## Os4GaSi3 (space group P4/mmm)
DFT-PBEsol results
K0: 293 GPa

## NaInBiSb3 (space group Pnma)
DFT (r2SCAN) results
K0: 21 GPa

## BeSiB2N4 (space group I-42m)
DFT (r2SCAN) results
K0: 307 GPa

## LiCuO (space group I4/mmm)
r²SCAN+U results
K0: 80 GPa

## K7CN2 (space group C2/m)
DFT-PBEsol results
K0: 5 GPa

## MgSiAs2 (space group Pna21)
DFT (r2SCAN) results
K0: 65 GPa

## cubic perovskite BiKO3
DFT (r2SCAN) results
K0: 106 GPa

## ordered AgW0.5Mo0.5O3 (space group Fm-3m)
DFT (r2SCAN) results
K0: 233 GPa

## TaO5As (space group P212121)
DFT (r2SCAN) results
K0: 57 GPa

## BiCuSr2 (space group Fm-3m)
r²SCAN+rVV10 results
K0: 36 GPa

## TbPoF (space group P213)
DFT (r2SCAN) results
K0: 61 GPa

## Hg3Cs2Se4 (space group Ibam)
r²SCAN+rVV10 results
K0: 25 GPa

## Al16Mg5O3 (space group I4mm)
DFT (r2SCAN) results
K0: 74 GPa

## Al3Re5 (space group P4/mmm)
DFT (r2SCAN) results
K0: 252 GPa

## Nb2Au3Cu3Se8 (space group P-43m)
DFT (r2SCAN) results
K0: 36 GPa

## Al6Ni7SrO18 (space group P-1)
r²SCAN+U results
K0: 180 GPa

## AlBeCu6 (space group Fm-3m)
DFT (r2SCAN) results
K0: 153 GPa

## VO(PO4) (space group C2)
r²SCAN+U results
K0: 49 GPa

## NaAgF4 (space group I4/mcm)
DFT (r2SCAN) results
K0: 42 GPa

## MoV2Se (space group P4/nmm)
DFT (r2SCAN) results
K0: 73 GPa

## Cu3NbTe2S2 (space group Cmm2)
DFT (r2SCAN) results
K0: 40 GPa

## In5CdO8 (space group F-43m)
r²SCAN+rVV10 results
K0: 151 GPa

## MnZnS2 (space group P-4m2)
r²SCAN+rVV10 results
K0: 71 GPa

## TeSe2 (space group P-3m1)
r²SCAN+rVV10 results
K0: 31 GPa

## SnIn2CaN4 (space group I-42m)
DFT (r2SCAN) results
K0: 124 GPa

## Ni2TaAl (space group Fm-3m)
r²SCAN+rVV10 results
K0: 216 GPa

## AlRb5O4 (space group P21/c)
DFT (r2SCAN) results
K0: 27 GPa

## AlYH6 (space group R-3m)
r²SCAN+rVV10 results
K0: 79 GPa

## PtBa4Te (space group R-3m)
r²SCAN+rVV10 results
K0: 17 GPa

## ZnCu3S3Cl (space group R3m)
DFT (r2SCAN) results
K0: 71 GPa

## CuAgSiTe3 (space group Cc)
r²SCAN+rVV10 results
K0: 55 GPa

## CaTa2CN2 (space group P63/mmc)
DFT (r2SCAN) results
K0: 245 GPa